Calculated properties

We ran r2SCAN+rVV10 on Sn4As3Se (C2/m) and found that its stiffness coefficient c44 is 25.1 GPa, its stiffness coefficient c55 is 31.7 GPa, its stiffness coefficient c66 is 36.8 GPa, its stiffness coefficient c15 is -0.4 GPa, its stiffness coefficient c25 is -9.3 GPa and its stiffness coefficient c35 is 12.4 GPa.
We ran r²SCAN on monoclinic AgPtTeO6 (C2/c) and found that its net magnetization is 0.00 Bohr magnetons per atom.
When monoclinic RbTlMnCl4 (P21/m) is calculated with r2SCAN+U+rVV10, the Mn-site μ_spin magnitude (incl. SOC) is 4.28 μ_B.
When tetragonal Sr5Ga2Ge (I4/mcm) is calculated with r²SCAN, the mean net atomic charge of Sr from Bader analysis is 1.21 e, the mean net atomic charge of Ga from Bader analysis is -1.70 e and the mean net atomic charge of Ge from Bader analysis is -2.64 e.